Computed values

Calculations on Sc$_{3}$Pd (space group No. 62) with DFT (r2SCAN) yield an ε″ (interband, 3 eV) of 9.6 and an ε″ (interband, 5 eV) of 6.8. With r²SCAN+rVV10, we obtain for Y$_{4}$RhTe$_{2}$S (space group No. 10) an ε″ (interband, 3 eV) of 9.6 and an ε″ (interband, 5 eV) of 10. Calculations on Ti3Rh2Au (space group P4/mmm) with DFT (r2SCAN) yield an ε″ (interband, 3 eV) of 17 and an ε″ (interband, 5 eV) of 12. With DFT (r2SCAN), we obtain for YCoAl$_{2}$ (space group No. 63) an ε″ (interband, 0.5 eV) of 48, an ε″ (interband, 0.75 eV) of 37, an ε″ (interband, 1 eV) of 26, an ε″ (interband, 1.25 eV) of 20, an ε″ (interband, 1.5 eV) of 20 and an ε″ (interband, 2 eV) of 18. With DFT (r2SCAN), we obtain for LaCuGaGe$_{2}$ (space group No. 119) an ε″ (interband, 3 eV) of 18 and an ε″ (interband, 5 eV) of 9.9. Calculations on IrPd$_{2}$Bi$_{4}$ (space group No. 12) with DFT (r2SCAN) yield an ε″ (interband, 3 eV) of 14 and an ε″ (interband, 5 eV) of 5.9. With DFT (r2SCAN), we obtain for Ta3WB4 (space group Pm) an ε″ (interband, 3 eV) of 15 and an ε″ (interband, 5 eV) of 12. Calculations on Sc$_{6}$C$_{2}$NS$_{2}$ (space group No. 12) with DFT (r2SCAN) yield an ε″ (interband, 0.5 eV) of 22, an ε″ (interband, 0.75 eV) of 16, an ε″ (interband, 1 eV) of 8.9, an ε″ (interband, 1.25 eV) of 4.6, an ε″ (interband, 1.5 eV) of 3.6 and an ε″ (interband, 2 eV) of 7.7. Calculations on YCo$_{3}$Si$_{2}$ (space group No. 191) with DFT (r2SCAN) yield an ε″ (interband, 3 eV) of 10 and an ε″ (interband, 5 eV) of 8.6. With r²SCAN+U, we obtain for PbFe(BO$_{3}$)$_{2}$ (space group No. 148) an ε″ (interband, 3 eV) of 2.9 and an ε″ (interband, 5 eV) of 2.4. With DFT (r2SCAN), we obtain for RhCuSn4 (space group I4/mcm) an ε″ (interband, 0.5 eV) of 47, an ε″ (interband, 0.75 eV) of 48, an ε″ (interband, 1 eV) of 57, an ε″ (interband, 1.25 eV) of 46, an ε″ (interband, 1.5 eV) of 43 and an ε″ (interband, 2 eV) of 30. With DFT (r2SCAN), we obtain for CaPdAu$_{11}$ (space group No. 12) an ε″ (interband, 3 eV) of 9.9 and an ε″ (interband, 5 eV) of 5.3. Calculations on Zr$_{2}$Cu$_{2}$P$_{3}$ (space group No. 12) with DFT (r2SCAN) yield an ε″ (interband, 0.5 eV) of 50, an ε″ (interband, 0.75 eV) of 25, an ε″ (interband, 1 eV) of 25, an ε″ (interband, 1.25 eV) of 22, an ε″ (interband, 1.5 eV) of 22 and an ε″ (interband, 2 eV) of 18. Calculations on Pd5Pt4Ag (space group P4/mmm) with DFT (r2SCAN) yield an ε″ (interband, 0.5 eV) of 124, an ε″ (interband, 0.75 eV) of 65, an ε″ (interband, 1 eV) of 47, an ε″ (interband, 1.25 eV) of 37, an ε″ (interband, 1.5 eV) of 31 and an ε″ (interband, 2 eV) of 18. With DFT (r2SCAN), we obtain for Pu$_{5}$Ru$_{3}$ (space group No. 140) an ε″ (interband, 0.5 eV) of 99, an ε″ (interband, 0.75 eV) of 63, an ε″ (interband, 1 eV) of 51, an ε″ (interband, 1.25 eV) of 47, an ε″ (interband, 1.5 eV) of 43 and an ε″ (interband, 2 eV) of 30. With DFT (r2SCAN), we obtain for Ag$_{2}$Au$_{6}$Sn (space group No. 12) an ε″ (interband, 3 eV) of 7.8 and an ε″ (interband, 5 eV) of 4.9. With DFT (r2SCAN), we obtain for MoFe2Ni (space group P4/mmm) an ε″ (interband, 0.5 eV) of 40, an ε″ (interband, 0.75 eV) of 36, an ε″ (interband, 1 eV) of 47, an ε″ (interband, 1.25 eV) of 46, an ε″ (interband, 1.5 eV) of 46 and an ε″ (interband, 2 eV) of 45. With DFT (r2SCAN), we obtain for LaIrZnAl (space group No. 160) an ε″ (interband, 0.5 eV) of 49, an ε″ (interband, 0.75 eV) of 45, an ε″ (interband, 1 eV) of 48, an ε″ (interband, 1.25 eV) of 33, an ε″ (interband, 1.5 eV) of 21 and an ε″ (interband, 2 eV) of 10. With DFT (r2SCAN), we obtain for MgPd$_{2}$In (space group No. 63) an ε″ (interband, 3 eV) of 6.3 and an ε″ (interband, 5 eV) of 5.5. With DFT (r2SCAN), we obtain for Zr2MoGa (space group P4/mmm) an ε″ (interband, 3 eV) of 24 and an ε″ (interband, 5 eV) of 10. Calculations on Y$_{3}$SiS$_{2}$ (space group No. 164) with DFT (r2SCAN) yield an ε″ (interband, 3 eV) of 6.8 and an ε″ (interband, 5 eV) of 5.9. With DFT (r2SCAN), we obtain for Hf2TaVGe2 (space group Immm) an ε″ (interband, 3 eV) of 14 and an ε″ (interband, 5 eV) of 10. Calculations on CrPt$_{5}$Sb (space group No. 123) with DFT (r2SCAN) yield an ε″ (interband, 3 eV) of 15 and an ε″ (interband, 5 eV) of 7.2. Calculations on Mg$_{2}$ZrIn$_{3}$ (space group No. 65) with DFT (r2SCAN) yield an ε″ (interband, 3 eV) of 21 and an ε″ (interband, 5 eV) of 6.0. Calculations on NiRhAs4 (space group P21/c) with DFT (r2SCAN) yield an ε″ (interband, 0.5 eV) of 58, an ε″ (interband, 0.75 eV) of 29, an ε″ (interband, 1 eV) of 19, an ε″ (interband, 1.25 eV) of 20, an ε″ (interband, 1.5 eV) of 25 and an ε″ (interband, 2 eV) of 29. Calculations on Mg$_{2}$InSi (space group No. 11) with DFT (r2SCAN) yield an ε″ (interband, 0.5 eV) of 30, an ε″ (interband, 0.75 eV) of 27, an ε″ (interband, 1 eV) of 34, an ε″ (interband, 1.25 eV) of 34, an ε″ (interband, 1.5 eV) of 28 and an ε″ (interband, 2 eV) of 34. With DFT (r2SCAN), we obtain for YSc$_{5}$S$_{6}$ (space group No. 12) an ε″ (interband, 3 eV) of 1.0 and an ε″ (interband, 5 eV) of 4.5. With DFT (r2SCAN), we obtain for AgPdO$_{2}$ (space group No. 47) an ε″ (interband, 3 eV) of 3.6 and an ε″ (interband, 5 eV) of 6.6. With DFT (r2SCAN), we obtain for Rh$_{2}$PtIn$_{3}$ (space group No. 164) an ε″ (interband, 0.5 eV) of 51, an ε″ (interband, 0.75 eV) of 20, an ε″ (interband, 1 eV) of 14, an ε″ (interband, 1.25 eV) of 12, an ε″ (interband, 1.5 eV) of 11 and an ε″ (interband, 2 eV) of 11. With DFT (r2SCAN), we obtain for YMg$_{2}$Al$_{6}$ (space group No. 191) an ε″ (interband, 0.5 eV) of 115, an ε″ (interband, 0.75 eV) of 39, an ε″ (interband, 1 eV) of 30, an ε″ (interband, 1.25 eV) of 43, an ε″ (interband, 1.5 eV) of 42 and an ε″ (interband, 2 eV) of 34. With DFT (r2SCAN), we obtain for CaPdZnSi$_{2}$ (space group No. 119) an ε″ (interband, 3 eV) of 15 and an ε″ (interband, 5 eV) of 6.4. With DFT (r2SCAN), we obtain for V$_{2}$AlN (space group No. 194) an ε″ (interband, 3 eV) of 17 and an ε″ (interband, 5 eV) of 11.